Calculated properties

1. (0001) surface of β-Si3N4 bearing 6.0 OH and 6.0 NH per nm², after 6.0 OH per nm² were replaced by Br, reaction OH(surface) + 1/2 Br2(g) → Br(surface) + 1/2 O2(g) + 1/2 H2(g), 1.50 nm² surface cell: HSE06//r2SCAN+rVV10 (remark: not checked against measurements; the starting surface has a lower form) mean differential reaction energy over the range from zero to this coverage 2.44 eV
2. initially bare NiSi(010), in the setting Pnma, whose b is the shortest axis, after adsorbing 0.9 S per nm², reaction S(g) → S(surface), 1.13 nm² cell: r2SCAN+rVV10 (remark: not checked against measurements; a rebuilt layer, which a real surface needn't reach; the starting surface has a lower form) mean differential reaction energy over the range from zero to this coverage -5.23 eV
3. diamond(111), with one H on each top C atom, after replacing 9.1 H per nm² by F, reaction H(surface) + 1/2 F2(g) → F(surface) + 1/2 H2(g), 0.88 nm² surface cell: RPBE//r2SCAN+rVV10 (remark: r2SCAN+rVV10 missed its lab check on metals) mean differential reaction energy over the range from zero to this coverage -1.65 eV
4. initially clean monoclinic WO3(001) with 0.9 × 10¹⁴ O atoms per cm² replaced, each by 2 Cl atoms, reaction O(surface) + 2 HCl(g) → 2 Cl(surface) + H2O(g), 1.08 nm² surface cell: HSE06//r2SCAN+rVV10 (remark: not checked against measurements) mean differential reaction energy over the range from zero to this coverage 0.11 eV
5. initially clean (100) surface of ZrN after 2.4 N per nm² have each been replaced by 2 O, reaction N(surface) + O2(g) → 2 O(surface) + 1/2 N2(g), 0.84 nm² surface cell: rev-vdW-DF2//r2SCAN+rVV10 (remark: not checked against measurements; a rebuilt layer, which a real surface needn't reach) mean differential reaction energy over the range from zero to this coverage -5.85 eV
6. originally adsorbate-free Ge(100) with buckled dimer rows in p(2×2) order, with 6.3 S nm⁻² added by adsorption, reaction S(g) → S(surface), 1.28 nm² surface cell: r2SCAN+rVV10 (remark: this method missed its lab check on metals; a rebuilt layer, which a real surface needn't reach) mean differential reaction energy over the range from zero to this coverage -4.28 eV
7. pristine hexagonal-phase La2O3(0001) slab after HF adsorption at 3.3 per nm², reaction HF(g) → HF(surface, split or whole), 1.20 nm² surface cell: RPBE//r2SCAN+rVV10 (remark: not checked against measurements; a rebuilt layer, which a real surface needn't reach) mean differential reaction energy over the range from zero to this coverage -2.11 eV, average reaction energy from 1.7 per nm² to this coverage -2.91 eV
8. initially bare Au(111), after adsorbing 10.3 F per nm², reaction 1/2 F2(g) → F(surface), 0.87 nm² cell: rev-vdW-DF2//r2SCAN+rVV10 (remark: r2SCAN+rVV10 missed its lab check; a rebuilt layer, which a real surface needn't reach) mean differential reaction energy over the range from zero to this coverage -1.60 eV, average reaction energy from 6.9 per nm² to this coverage -1.50 eV
9. initially bare rutile TiO2(110), after replacing 1.7 O per nm² by S, reaction O(surface) + 1/2 S2(g) → S(surface) + 1/2 O2(g), 1.15 nm² surface cell: HSE06//r2SCAN+rVV10 (remark: not checked against measurements; sensitive to the slab's thickness) mean differential reaction energy over the range from zero to this coverage 2.38 eV
10. Si(111) with a full top-site F termination (one F per top Si atom) after adsorbing 1.7 F per nm², reaction 1/2 F2(g) → F(surface), 1.15 nm² surface cell: r2SCAN+rVV10 (remark: this method missed its lab check on metals; a rebuilt layer, which a real surface needn't reach) mean differential reaction energy over the range from zero to this coverage -3.43 eV
11. cubic-phase TaN (100) surface, bare before adsorption, with 10.4 × 10¹⁴ O atoms/cm² adsorbed, reaction 1/2 O2(g) → O(surface), 0.77 nm² surface cell: r2SCAN+rVV10 (remark: not checked against measurements; a lower structure may exist; a rebuilt layer, which a real surface needn't reach; r2SCAN+rVV10's magnetism here may be an artefact; the slab may be too thin; the starting surface has a lower form) mean differential reaction energy over the range from zero to this coverage -4.56 eV, average reaction energy from 7.8 per nm² to this coverage -5.01 eV
12. hydroxylated bixbyite Y2O3(111), with 3.1 bridging OH per nm², after replacing 0.5 OH per nm² by Br, reaction OH(surface) + 1/2 Br2(g) → Br(surface) + 1/2 O2(g) + 1/2 H2(g), 1.94 nm² surface cell: rev-vdW-DF2//r2SCAN+rVV10 (remark: not checked against measurements) mean differential reaction energy over the range from zero to this coverage 0.88 eV
13. Br adsorbed on clean Ag(111), coverage 4.6 nm⁻², reaction HBr(g) → Br(surface) + 1/2 H2(g), 0.86 nm² surface cell: r2SCAN+rVV10 (remark: this method missed its lab check) mean differential reaction energy over the range from zero to this coverage -1.45 eV
14. GaN(10-10) with OH singly capping each uppermost Ga and H singly capping each uppermost N, 4.1 OH per nm² of which are substituted by F, reaction OH(surface) + HF(g) → F(surface) + H2O(g), 0.99 nm² surface cell: RPBE//r2SCAN+rVV10 (remark: not checked against measurements) mean differential reaction energy over the range from zero to this coverage -0.33 eV, average reaction energy from 2.0 per nm² to this coverage -0.33 eV
15. rearranged form of bare β-Ga2O3(010), after adsorbing 10.2 HCl per nm², reaction HCl(g) → HCl(surface, split or whole), 1.37 nm² cell: rev-vdW-DF2//r2SCAN+rVV10 (remark: not checked against measurements; a rebuilt layer, which a real surface needn't reach) mean differential reaction energy over the range from zero to this coverage -1.42 eV, average reaction energy from 7.3 per nm² to this coverage -0.72 eV
16. initially bare Si0.5Ge0.5(100), with buckled dimers (p(2×2)), after adsorbing 1.6 H per nm², reaction 1/2 H2(g) → H(surface), 1.23 nm² cell: rev-vdW-DF2//r2SCAN+rVV10 (remark: r2SCAN+rVV10 missed its lab check on metals; one random arrangement of the alloy) mean differential reaction energy over the range from zero to this coverage -0.61 eV
17. reconstructed hydroxylated tetragonal SrTiO3(001) with SrO termination, μ2-OH bridging two Sr plus lattice OH, after substitution of 1.7 OH/nm² by F, reaction OH(surface) + HF(g) → F(surface) + H2O(g), 1.21 nm² surface cell: (RPA+rSE)@PBEsol//r2SCAN+rVV10 (remark: not checked against measurements; rSE may overbind here) mean differential reaction energy over the range from zero to this coverage -0.82 eV
18. initially pristine α-MoO3(010) after substitution of 2 Cl for each of 1.5 O atoms per nm², reaction O(surface) + Cl2(g) → 2 Cl(surface) + 1/2 O2(g), 1.29 nm² surface cell: r2SCAN+rVV10 (remark: not checked against measurements; a rebuilt layer, which a real surface needn't reach; the slab may be too thin) mean differential reaction energy over the range from zero to this coverage 0.84 eV
19. N adsorbed on clean Mo(211), coverage 6.2 nm⁻², reaction 1/2 N2(g) → N(surface), 0.97 nm² surface cell: r2SCAN+rVV10 (remark: this method missed its lab check; r2SCAN+rVV10's magnetism here may be an artefact) mean differential reaction energy over the range from zero to this coverage -1.70 eV, average reaction energy from 4.1 per nm² to this coverage -1.73 eV
20. H/4H-SiC(11-20) at 3.7 H per nm², starting from the bare surface, reaction H(g) → H(surface), 1.07 nm² surface cell: RPBE//r2SCAN+rVV10 (remark: r2SCAN+rVV10 missed its lab check on metals) mean differential reaction energy over the range from zero to this coverage -3.39 eV
21. initially bare InP(110), after adsorbing 12.2 O per nm², reaction H2O(g) → O(surface) + H2(g), 1.47 nm² cell: rev-vdW-DF2//r2SCAN+rVV10 (remark: r2SCAN+rVV10 missed its lab check on metals; a rebuilt layer, which a real surface needn't reach) mean differential reaction energy over the range from zero to this coverage -0.55 eV
22. initially pristine α-Al2O3(1-102) with HBr adsorbed at 6.6 nm⁻², reaction HBr(g) → HBr(surface, split or whole), 1.22 nm² surface cell: RPBE//r2SCAN+rVV10 (remark: not checked against measurements; a rebuilt layer, which a real surface needn't reach) mean differential reaction energy over the range from zero to this coverage -0.99 eV, average reaction energy from 4.1 per nm² to this coverage -0.41 eV
23. initially bare rutile GeO2(110), after replacing 8.4 O per nm² by S, reaction O(surface) + H2S(g) → S(surface) + H2O(g), 1.07 nm² surface cell: rev-vdW-DF2//r2SCAN+rVV10 (remark: not checked against measurements; a rebuilt layer, which a real surface needn't reach; sensitive to the slab's thickness) mean differential reaction energy over the range from zero to this coverage 0.06 eV, average reaction energy from 5.6 per nm² to this coverage 0.24 eV
24. AlN(0001), with three F for every four top Al atoms, after adsorbing 4.0 HF per nm², reaction HF(g) → HF(surface, split or whole), 1.00 nm² cell: rev-vdW-DF2//r2SCAN+rVV10 (remark: not checked against measurements; a rebuilt layer, which a real surface needn't reach; the polar slab has an unscreened field) mean differential reaction energy over the range from zero to this coverage -2.04 eV, average reaction energy from 2.0 per nm² to this coverage -2.23 eV